DFT results

- gas-phase abstraction Ir(EtCp)(chd) + CH3 → Ir(cyclo[CH2CHCHCHCHCH])(EtCp) + CH4, chd: 1,3-cyclohexadiene: ωB97X-D3(BJ) change in entropy from reactants to products at 298 K and 1 bar 8.4 J/(mol K), ΔZPVE from reactants to products 1.5 kJ/mol